DFT results

Li₂BaSe₂ in I4/mmm, hydrogen at an interstitial site (Hᵢ)
functional: r²SCAN, against HSE06's band edges
donor energy level below the bottom of the conduction band: 1.00 eV
depth of the deepest CTL from the closest band edge: 1.00 eV
acceptor level position above Ev: 1.59 eV
ΔE_form(H_i, q = +1) at the VBM: 0.45 eV

La₂Ni₂Cd (010) surface in Cmmm
functional: the study of adsorption in HSE06 (starting from r²SCAN's structures)
ΔE_ads(OH) at the HSE06 level: -1.62 eV
adsorption energy E_ads of Cl at the HSE06 level: -2.60 eV
ΔE_ads(Cl) − ΔE_ads(OH) (HSE06): -0.979 eV

BaSrZrSnO6 in F-43m
functional: r2SCAN meta-GGA
ρ: 6.23 g cm⁻³
decomposition energy (negative if stable): 20 meV/atom
cohesive energy: 5.99 eV atom⁻¹

Bi₂FeO₆ in P4₂/mnm
functional: r²SCAN+rVV10
maximum local magnetic moment: 3.71 μ_B
μ_0M_s: 0.00 T
abs(P(EF)): 0.00 %
energy gain of the FM state over the most stable alternative spin configuration: -7 meV per magnetic atom

wakefieldite (YVO₄)
functional: r2SCAN meta-GGA
energy gain on self-trapping of an excess electron: 0.39 eV
electron polaron level depth (E_CBM − ε_pol): 1.28 eV
self-trapping energy EST of an electron polaron on a metal or metalloid atom: 0.39 eV

Ag₂InBS₄ in I4̄
functional: HSEsol
average volume per atom: 19.6 Å3/atom

DyHI₂ (0001) surface in P6₃/mmc
functional: r²SCAN+rVV10
remark: 4f levels left out
IP: 6.19 eV

Ba3V2O8 in R-3m
functional: r2SCAN meta-GGA
CB to CB+1 separation ΔE at the CBM k-point: 0.36 eV
minimum energy spacing between the highest and second-highest valence bands near the band edge: 0.00 eV
mh* along the lightest direction: 2.21 mₑ
hole effective mass in the heaviest direction: 5.66 mₑ
magnitude of the exchange splitting of the valence band edge: 0.00 eV
energy separation between the highest and second-highest valence bands at the VBM k-point: 0.00 eV

BiTh₂N₂ (001) surface in I4/mmm
functional: r2SCAN meta-GGA
oxygen adsorption energy calculated with the r²SCAN functional: -1.108 eV

Ba₂Nb₂O₇ in P1̄, no spin
functional: r2SCAN meta-GGA
formation enthalpy: -3.09 eV atom⁻¹

pseudobrookite MgTi₂O₅
functional: r2SCAN meta-GGA
elongation of the equilibrium crystal shape: 1.14
equilibrium morphology flatness: 1
Wulff area fraction of the main facet family: 51 %
surface energy weighted by Wulff facet area fractions: 0.90 J/m²
formation energy of a 5 nm nanoparticle: -3.206 eV atom⁻¹
Wulff crystal sphericity: 0.86

BaSm2Mo4O16 in C2/c
functional: DD-RSH-CAM
remark: 4f levels left out
computed Eg (DD-RSH-CAM): 6.62 eV